DFT results

Q: What does DFT-PBEsol give for the (1 0 0) face of ordered In0.5Ga0.5P (Pmn2_1, #31) (10.0 Å thick layer)?
A: The electron affinity is 4.25 eV.

Q: What does DFT-HSE06 give for a sheet of MgGeBr6 (R3, #146) (1-layer slab)?
A: The electron affinity is 5.32 eV.

Q: What does DFT-r2SCAN give for the (1 0 0) face of WTiO5 (Pmn2_1, #31) (3.8 Å thick layer)?
A: The electron affinity is 4.23 eV.

Q: What does DFT-PBEsol give for the (0 0 1) face of HfGeO4 (I4_1/a, #88) (10.6 Å thick layer)?
A: The electron affinity is 3.94 eV.

Q: What does WC give for the (0 1 0) face of Ge2Sc2SeTe4 (Cm, #8) (5.8 Å thick layer)?
A: The electron affinity is 3.70 eV.

Task: estimate the r2SCAN+rVV10 result for I-site S (site 2 of 3) in a sheet of ordered MgI0.75Br1.25 (16.7% S substitution).
Answer: electron affinity 5.72 eV

Q: What does DFT (LDA) give for the (11-20) face of BiNaTe2 (R3m, #160) (7.9 Å thick layer)?
A: The electron affinity is 4.26 eV.

Task: estimate the DFT-PBEsol result for the (10-11) face of Al2SrSi2 (P-3m1, #164) (6.5 Å thick layer).
Answer: electron affinity 4.08 eV

Task: estimate the r2SCAN+D3(BJ) result for a sheet of Zr2HfSe6 (R-3, #148) (1-layer slab).
Answer: electron affinity 5.07 eV

Q: What does DFT-PBEsol give for the (1 0 0) face of MnP-type VS (5.8 Å thick layer)?
A: The electron affinity is 4.80 eV.

Q: What does DFT-PBEsol give for the (1 0 0) face of ZnCl2 (Pna2_1, #33) (12.8 Å thick layer)?
A: The electron affinity is 3.90 eV.

Q: What does DFT-r2SCAN give for a (110) film of AlLiF4 (about 9 Å thick, with chlorine in place of the outermost fluorine)?
A: The electron affinity is 2.48 eV.

Task: estimate the DFT-r2SCAN result for the (1 1 0) face of ordered Sc0.8In0.2N (I4/mmm, #139) (6.8 Å thick layer).
Answer: electron affinity 2.57 eV

Q: What does r2SCAN+rVV10 give for the (0 0 1) face of CsI3 (Pnma, #62) (10.1 Å thick layer)?
A: The electron affinity is 4.01 eV.

Task: estimate the r2SCAN+rVV10 result for the (11-20) face of HfBaS3 (P3m1, #156) (8.9 Å thick layer).
Answer: electron affinity 2.39 eV

Task: estimate the LAK result for the (110) surface of cubic BAs (F-43m) (11.8 Å film).
Answer: electron affinity 4.76 eV